[PBEsol] BaOsO3 (Pm-3m), at 16 GPa: volume = 12.0 Å³ per atom
[HSE06] Pb3Sn2SeTe4 (I4mm): energy of formation = -0.40 eV per atom
[HSE06] Hf4PtZn (Cmmm) (remark: without LO-TO splitting): top optical phonon = 180 cm⁻¹
[HSE06] CsZnAs (P6_3/mmc): calculated smallest direct gap = 1.131 eV